Simulation summary

crystal; case; theory; nearest-neighbour As–S distance, charge state 0 [Å]; distance of the As atom from the lattice site, charge 0 [Å]; nearest-neighbour As–S distance, charge state -1 [Å]; distance of the As atom from the lattice site, charge -1 [Å]
zinc-blende ZnS; As-for-Zn substitution (As_Zn); DFT-HSE06; 2.39; 0.74; 2.43; 0.86